First-principles data

1. iridium oxide (space group P42/mnm), Cl interstitial migration, Cl on the O site with that atom kicked out in the ground state, along the fastest diffusion direction, [001]: PBEsol + harmonic transition-state theory on rescaled r²SCAN geometries and vibrations (remark: not checked against measurements; one saddle of the network is mostly a move of host atoms, with an assumed prefactor; an unconverged hop may be higher; a lower path may have been missed; most of the impurity would be trapped at vacancies, so a measured diffusivity would be lower; reaching this path from the most stable site may cost more) log10 of the diffusivity in m²/s (100 °C) -9.1, log10 of the diffusivity in m²/s (400 °C) -8.5, log10 of the diffusivity in m²/s (800 °C) -8.2, activation energy of diffusion (Arrhenius slope at 400 °C) 0.11 eV, log10 of the diffusion prefactor D0 in m²/s (400 °C) -7.7
2. zirconium diboride (space group P6/mmm), C interstitial migration, C replacing and ejecting B, fast direction in (001): r²SCAN+rVV10 + harmonic transition-state theory on rescaled r²SCAN geometries and vibrations (remark: not checked against measurements; most of the impurity would be trapped at vacancies, so a measured diffusivity would be lower) log10 of the diffusivity in m²/s (100 °C) -23.5, log10 of the diffusivity in m²/s (400 °C) -15.7, log10 of the diffusivity in m²/s (800 °C) -12.1, activation energy of diffusion (Arrhenius slope at 400 °C) 1.30 eV, log10 of the diffusion prefactor D0 in m²/s (400 °C) -6.0
3. IrSi (space group Pnma), Ar migration by the interstitial mechanism, on the way Ar takes a site of Si and pushes that atom out, in the slowest direction, along [001]: r²SCAN+rVV10 + harmonic transition-state theory on rescaled r²SCAN geometries and vibrations (remark: not checked against measurements; the small cell strains the interstitial, raising its energy; the small cell strains the saddle, raising its energy; one saddle of the network is mostly a move of host atoms, with an assumed prefactor; a lower path may have been missed; most of the impurity would be trapped at vacancies, so a measured diffusivity would be lower) log10 of the diffusivity in m²/s (100 °C) -50.3, log10 of the diffusivity in m²/s (400 °C) -30.6, log10 of the diffusivity in m²/s (800 °C) -21.5, activation energy of diffusion (Arrhenius slope at 400 °C) 3.28 eV, log10 of the diffusion prefactor D0 in m²/s (400 °C) -6.1
4. excess chlorine atom in a-Ru80P20, avg. over cells, w/o tunneling: r²SCAN + harmonic transition-state theory (remark: not checked against measurements; a most stable site has a host atom moved to another place, and a lower one may have been missed; mostly host atoms move at a saddle, so the prefactor is poor; a site's energy may be too low, if the glass itself settled; for H in metallic glasses such barriers are mostly above the measured ones; a learned potential made the glass; may be off by several orders of magnitude) log10 of the diffusivity in m²/s (25 °C) -47.1, log10 of the diffusivity in m²/s (100 °C) -39.0, log10 of the diffusivity in m²/s (400 °C) -24.8
5. tungsten mononitride (space group Pm-3m), C interstitial migration, along the migration path, C displaces a host N atom and occupies its site: PBEsol + harmonic transition-state theory on rescaled r²SCAN geometries and vibrations (remark: not checked against measurements; a lower path may have been missed; reaching this path from the most stable site may cost more) log10 of the diffusivity in m²/s (100 °C) -79.9, log10 of the diffusivity in m²/s (400 °C) -46.6, log10 of the diffusivity in m²/s (800 °C) -31.1, activation energy of diffusion (Arrhenius slope at 400 °C) 5.54 eV, log10 of the diffusion prefactor D0 in m²/s (400 °C) -5.1
6. V2AlC (space group P63/mmc), Cl migration by the interstitial mechanism, in the slowest direction, along [001]: r²SCAN+rVV10 + harmonic transition-state theory on rescaled r²SCAN geometries and vibrations (remark: not checked against measurements; one saddle of the network is mostly a move of host atoms, with an assumed prefactor; most of the impurity would be trapped at vacancies, so a measured diffusivity would be lower) log10 of the diffusivity in m²/s (100 °C) -70.5, log10 of the diffusivity in m²/s (400 °C) -41.5, log10 of the diffusivity in m²/s (800 °C) -28.1, activation energy of diffusion (Arrhenius slope at 400 °C) 4.81 eV, log10 of the diffusion prefactor D0 in m²/s (400 °C) -5.4
7. molybdenum phosphide (space group P-6m2), F interstitial migration, ∥ [001], fastest axis: r²SCAN + harmonic transition-state theory (remark: not checked against measurements) log10 of the diffusivity in m²/s (100 °C) -41.0, log10 of the diffusivity in m²/s (400 °C) -25.1, log10 of the diffusivity in m²/s (800 °C) -17.8, activation energy of diffusion (Arrhenius slope at 400 °C) 2.63 eV, log10 of the diffusion prefactor D0 in m²/s (400 °C) -5.4
8. niobium carbide (space group Fm-3m), Cl interstitial migration, stable configuration: substitutional Cl on the C sublattice plus the ejected C atom: r²SCAN + harmonic transition-state theory (remark: not checked against measurements; the small cell strains the interstitial, raising its energy; the small cell strains the saddle, raising its energy; a lower path may have been missed; most of the impurity would be trapped at vacancies, so a measured diffusivity would be lower; reaching this path from the most stable site may cost more) log10 of the diffusivity in m²/s (100 °C) -64.4, log10 of the diffusivity in m²/s (400 °C) -39.3, log10 of the diffusivity in m²/s (800 °C) -27.7, activation energy of diffusion (Arrhenius slope at 400 °C) 4.16 eV, log10 of the diffusion prefactor D0 in m²/s (400 °C) -8.2
9. dimolybdenum carbide (space group Pbcn), F interstitial migration, ∥ [001], fastest axis: r²SCAN+rVV10 + harmonic transition-state theory on rescaled r²SCAN geometries and vibrations (remark: not checked against measurements) log10 of the diffusivity in m²/s (100 °C) -13.1, log10 of the diffusivity in m²/s (400 °C) -10.5, log10 of the diffusivity in m²/s (800 °C) -9.3, activation energy of diffusion (Arrhenius slope at 400 °C) 0.43 eV, log10 of the diffusion prefactor D0 in m²/s (400 °C) -7.2
10. excess oxygen atom in a-Ta36Si14N50, avg. over cells, w/o tunneling: RPBE + harmonic transition-state theory on rescaled r²SCAN geometries and vibrations (remark: not checked against measurements; a most stable site has a host atom moved to another place, and a lower one may have been missed; one hop may have a higher saddle; the chain of hops may not join up in DFT; leaves out a cell with no converged saddle; for H in metallic glasses such barriers are mostly above the measured ones; a learned potential made the glass; may be off by several orders of magnitude) log10 of the diffusivity in m²/s (25 °C) -50.2, log10 of the diffusivity in m²/s (100 °C) -41.4, log10 of the diffusivity in m²/s (400 °C) -25.9
11. HfB2 (space group P6/mmm), Cl migration by the interstitial mechanism, in the fastest direction, along [001]: PBEsol + harmonic transition-state theory on rescaled r²SCAN geometries and vibrations (remark: not checked against measurements; most of the impurity would be trapped at vacancies, so a measured diffusivity would be lower) log10 of the diffusivity in m²/s (100 °C) -19.4, log10 of the diffusivity in m²/s (400 °C) -13.5, log10 of the diffusivity in m²/s (800 °C) -10.8, activation energy of diffusion (Arrhenius slope at 400 °C) 0.98 eV, log10 of the diffusion prefactor D0 in m²/s (400 °C) -6.2
12. Ti (space group P63/mmc), Cl migration by the interstitial mechanism, in the slowest direction, along [001]: RPBE + harmonic transition-state theory on rescaled r²SCAN geometries and vibrations (remark: not checked against measurements) log10 of the diffusivity in m²/s (100 °C) -25.3, log10 of the diffusivity in m²/s (400 °C) -16.6, log10 of the diffusivity in m²/s (800 °C) -12.5, activation energy of diffusion (Arrhenius slope at 400 °C) 1.45 eV, log10 of the diffusion prefactor D0 in m²/s (400 °C) -5.7
13. excess helium atom in a-Ti37Al27C36, avg. over cells, w/o tunneling: PBEsol + harmonic transition-state theory on rescaled r²SCAN geometries and vibrations (remark: not checked against measurements; a site's energy may be too low, if the glass itself settled; a cell of the glass isn't fully settled; the settled glass's own saddles weren't calculated, which makes the barrier unsure; a most stable site has a host atom moved to another place, and a lower one may have been missed; for H in metallic glasses such barriers are mostly above the measured ones; a learned potential made the glass; may be off by several orders of magnitude) log10 of the diffusivity in m²/s (25 °C) -28.5, log10 of the diffusivity in m²/s (100 °C) -24.1, log10 of the diffusivity in m²/s (400 °C) -16.2
14. excess carbon atom in a-Ti42C17N41, avg. over cells, w/o tunneling: RPBE + harmonic transition-state theory on rescaled r²SCAN geometries and vibrations (remark: not checked against measurements; the glass itself settled at a site, which makes this unsure; a most stable site has a host atom moved to another place, and a lower one may have been missed; an unconverged hop may be higher; the glass itself settled at a saddle, which makes this unsure; one hop may have a higher saddle; exchange with the host's own atoms wasn't searched, and may be easier; for H in metallic glasses such barriers are mostly above the measured ones; a learned potential made the glass; may be off by several orders of magnitude) log10 of the diffusivity in m²/s (25 °C) -56.0, log10 of the diffusivity in m²/s (100 °C) -46.1, log10 of the diffusivity in m²/s (400 °C) -28.6
15. trinickel silicide (space group Pm-3m), He interstitial migration: r²SCAN + harmonic transition-state theory (remark: not checked against measurements; most of the impurity would be trapped at vacancies, so a measured diffusivity would be lower) log10 of the diffusivity in m²/s (100 °C) -12.2, log10 of the diffusivity in m²/s (400 °C) -9.4, log10 of the diffusivity in m²/s (800 °C) -8.1, activation energy of diffusion (Arrhenius slope at 400 °C) 0.47 eV, log10 of the diffusion prefactor D0 in m²/s (400 °C) -5.9
16. excess oxygen atom in a-Cu50Ta50, avg. over cells, w/o tunneling: r²SCAN + harmonic transition-state theory (remark: not checked against measurements; the glass itself settled at a site, which makes this unsure; a most stable site has a host atom moved to another place, and a lower one may have been missed; for H in metallic glasses such barriers are mostly above the measured ones; a learned potential made the glass; may be off by several orders of magnitude) log10 of the diffusivity in m²/s (25 °C) -38.9, log10 of the diffusivity in m²/s (100 °C) -32.4, log10 of the diffusivity in m²/s (400 °C) -20.9
17. niobium trialuminide (space group I4/mmm), He interstitial migration, easiest diffusion direction, lying in (001): RPBE + harmonic transition-state theory on rescaled r²SCAN geometries and vibrations (remark: not checked against measurements; one hop wasn't confirmed by a DFT saddle, so a barrier may be higher; most of the impurity would be trapped at vacancies, so a measured diffusivity would be lower) log10 of the diffusivity in m²/s (100 °C) -17.6, log10 of the diffusivity in m²/s (400 °C) -12.3, log10 of the diffusivity in m²/s (800 °C) -9.8, activation energy of diffusion (Arrhenius slope at 400 °C) 0.88 eV, log10 of the diffusion prefactor D0 in m²/s (400 °C) -5.7
18. Mo3Al (space group Pm-3n), P interstitial migration: PBEsol + harmonic transition-state theory on rescaled r²SCAN geometries and vibrations (remark: not checked against measurements; most of the impurity would be trapped at vacancies, so a measured diffusivity would be lower) log10 of the diffusivity in m²/s (100 °C) -9.4, log10 of the diffusivity in m²/s (400 °C) -8.2, log10 of the diffusivity in m²/s (800 °C) -7.7, activation energy of diffusion (Arrhenius slope at 400 °C) 0.19 eV, log10 of the diffusion prefactor D0 in m²/s (400 °C) -6.8
19. tungsten (space group Pm-3n), S interstitial migration: RPBE + harmonic transition-state theory on rescaled r²SCAN geometries and vibrations (remark: not checked against measurements; most of the impurity would be trapped at vacancies, so a measured diffusivity would be lower) log10 of the diffusivity in m²/s (100 °C) -17.5, log10 of the diffusivity in m²/s (400 °C) -12.4, log10 of the diffusivity in m²/s (800 °C) -10.0, activation energy of diffusion (Arrhenius slope at 400 °C) 0.85 eV, log10 of the diffusion prefactor D0 in m²/s (400 °C) -6.0
20. pentatitanium trisilicide (space group P63/mcm), H interstitial migration, slowest axis, which lies in the (001) plane, without tunneling correction: RPBE + harmonic transition-state theory on rescaled r²SCAN geometries and vibrations (remark: not checked against measurements) log10 of the diffusivity in m²/s (100 °C) -24.2, log10 of the diffusivity in m²/s (400 °C) -15.9, log10 of the diffusivity in m²/s (800 °C) -12.1, activation energy of diffusion (Arrhenius slope at 400 °C) 1.37 eV, log10 of the diffusion prefactor D0 in m²/s (400 °C) -5.6
21. tungsten disilicide (space group I4/mmm), P interstitial migration, via kick-out of Si by P, along the fastest diffusion direction, [001]: r²SCAN+rVV10 + harmonic transition-state theory on rescaled r²SCAN geometries and vibrations (remark: not checked against measurements; most of the impurity would be trapped at vacancies, so a measured diffusivity would be lower; reaching this path from the most stable site may cost more) log10 of the diffusivity in m²/s (100 °C) -22.8, log10 of the diffusivity in m²/s (400 °C) -15.4, log10 of the diffusivity in m²/s (800 °C) -11.8, activation energy of diffusion (Arrhenius slope at 400 °C) 1.25 eV, log10 of the diffusion prefactor D0 in m²/s (400 °C) -6.0
22. an extra C atom in amorphous Ti35Al15N50, mean over cells, no tunneling: PBEsol + harmonic transition-state theory on rescaled r²SCAN geometries and vibrations (remark: not checked against measurements; the glass itself settled at a saddle, which makes this unsure; a most stable site has a host atom moved to another place, and a lower one may have been missed; mostly host atoms move at a saddle, so the prefactor is poor; a site's energy may be too low, if the glass itself settled; an unconverged hop may be higher; the glass itself settled at a site, which makes this unsure; for H in metallic glasses such barriers are mostly above the measured ones; a learned potential made the glass; may be off by several orders of magnitude) log10 of the diffusivity in m²/s (25 °C) -58.8, log10 of the diffusivity in m²/s (100 °C) -48.3, log10 of the diffusivity in m²/s (400 °C) -29.8
23. divanadium nitride (space group P-31m), F interstitial migration, along [001], the slowest diffusion direction: r²SCAN+rVV10 + harmonic transition-state theory on rescaled r²SCAN geometries and vibrations (remark: not checked against measurements; reaching this path from the most stable site may cost more) log10 of the diffusivity in m²/s (100 °C) -35.2, log10 of the diffusivity in m²/s (400 °C) -22.3, log10 of the diffusivity in m²/s (800 °C) -16.4, activation energy of diffusion (Arrhenius slope at 400 °C) 2.14 eV, log10 of the diffusion prefactor D0 in m²/s (400 °C) -6.3
24. IrAl (space group Pm-3m), I migration by the interstitial mechanism: r²SCAN + harmonic transition-state theory (remark: not checked against measurements; the real crystal is probably full of vacancies, unlike this ideal one; the small cell strains the interstitial, raising its energy; the small cell strains the saddle, raising its energy; most of the impurity would be trapped at vacancies, so a measured diffusivity would be lower) log10 of the diffusivity in m²/s (100 °C) -23.8, log10 of the diffusivity in m²/s (400 °C) -16.3, log10 of the diffusivity in m²/s (800 °C) -12.8, activation energy of diffusion (Arrhenius slope at 400 °C) 1.25 eV, log10 of the diffusion prefactor D0 in m²/s (400 °C) -6.9